Computed values

- Fe2CoGa (F-43m): OFR2 formation energy per atom -0.15 eV/atom
- ZrBa4O6 (No. 167): DFT (r2SCAN) BTE-calculated LTC along the a axis at room temperature using r2SCAN 1.75 W/(m·K), lattice thermal cond. κ_latt ∥ b (T = 300 K, r2SCAN, Boltzmann eq.) 1.75 W/(m·K), lattice thermal conductivity along the c axis at room temperature (BTE, r2SCAN) 2.67 W/(m·K), thermal-conductivity-weighted median phonon mean free path at room temperature from r2SCAN BTE calculations 12.1 nm, directionally averaged lattice thermal conductivity κ_l at room temperature for a monoisotopic composition (Peierls–Boltzmann equation, r2SCAN) 2.06 W/(m·K), 4ph scattering rate Γ_4ph normalised by the total rate for heat-carrying modes at room temperature (BTE with r2SCAN force constants) 10.6 %
- Ga2TeSe2 (No. 109): derived from AMSET without the carriers' screening of phonons (r²SCAN's bands fitted to HSE06's, with spin-orbit coupling), and from the phonons' Boltzmann equation (r²SCAN+rVV10) peak p-type ZT at 900 K with the lattice thermal conductivity scaled from 300 K 0.307
- VBiSr2O6 (No. 36): r²SCAN+U modulus of elasticity in shear 26 GPa, elastic modulus 68 GPa
- ordered CdSe0.5S0.5 (No. 122): DFT (r2SCAN) magnetic moment 0.00 Bohr magnetons per atom
- Cu2Y3 (No. 127): r²SCAN+rVV10 formation energy per atom -0.12 eV/atom
- Bi3Pd12Mn (No. 123), (101) slab: DFT (r2SCAN) surface energy 1.37 J/m²
- Zn10LaCa (No. 47), (120) slab: DFT (r2SCAN) surface energy 1.08 J/m²
- MoV3O6 (No. 146), (0001) slab: DFT (r2SCAN) surface energy 1.49 J/m²
- V2WCr (Immm): DFT (PBEsol) theoretical density 10.68 g cm⁻³, formation energy with respect to competing phases 29 meV atom⁻¹, electronic DOS g(E_F) 0.90 per eV per atom
- Ta2La3N6 (No. 139), (001) slab: DFT (r2SCAN) work function φ 1.76 eV
- FeO (No. 15): r²SCAN+U calculated smallest direct gap 1.80 eV
- Y3Ge2 (P4/mbm): anisotropic Eliashberg theory in PBEsol T_c obtained by solving the anisotropic Eliashberg equations 3.9 K
- GaHgSbTe (No. 160), temperature: 300, mass of: Hg, mass: 112.4: Boltzmann equation in r²SCAN+rVV10, with Hg's mass set to 112.4 (remark: without scattering by electrons) phonon thermal conductivity along the b axis at room temperature from r²SCAN Boltzmann transport calculations with the mass of one atomic species modified 2.42 W/(m·K), κ_ph ∥ c (300 K, phonon BTE, DFT-r2SCAN, modified mass for one element) 1.67 W/(m·K)
- Nb2Hf3B6 (No. 65), (111) slab: DFT (r2SCAN) surface energy 3.02 J/m²
- ZnPd3Hf2 (No. 99): Ziman's formula (on r²SCAN's electron-phonon coupling, with PBEsol's spin-orbit correction) phonon-limited TCR at room temperature (r2SCAN, including any SOC correction) 0.347 % per K
- ordered Mg0.4Cd0.2Zn0.4Te (No. 5), (42-3) slab: r²SCAN+rVV10 surface energy 0.43 J/m²
- Ni2B (No. 140), (211) slab, no spin: DFT (r2SCAN) surface energy 2.41 J/m²
- orthorhombic GeS (No. 62): r²SCAN's bands fitted to HSE06's (with spin-orbit coupling) E_g of the adopted band structure in HSE06 with spin-orbit interaction 1.78 eV
- NdBi3S6 (P21/m): r²SCAN+rVV10 largest eigenvalue of κ_lat (r2SCAN, phonon BTE, T = 300 K) 2.74 W/(m·K)
- Al2CuMn (No. 123): DFT (r2SCAN) volume per atom 13.3 A^3/atom
- InS (Pnnm), temperature: 300: DFT (PBEsol) PBEsol phonon thermal conductivity in the c direction at room temperature from the Boltzmann transport equation 5.88 W/(m·K)
- GaFeMgO4 (No. 74): hybrid DFT (HSE06) calculated energy gap 3.64 eV
- Lu2V2O7 (P-1), temperature: 300: r²SCAN+U (remark: without scattering by spins) r2SCAN+U Boltzmann-transport lattice thermal conductivity κ_l along the highest-κ direction at room temperature 7.07 W/(m·K), average lattice thermal conductivity of the isotopically pure crystal at room temperature (BTE, r2SCAN+U) 6.37 W/(m·K), κ_L along a at room temperature (BTE, r2SCAN+U) 6.27 W/(m·K), lattice contribution to the thermal conductivity along b at room temperature (Peierls–Boltzmann equation, r2SCAN with a Hubbard U correction) 6.23 W/(m·K), r²SCAN+U Boltzmann transport lattice thermal conductivity κ_lat along [001] at room temperature 6.11 W/(m·K)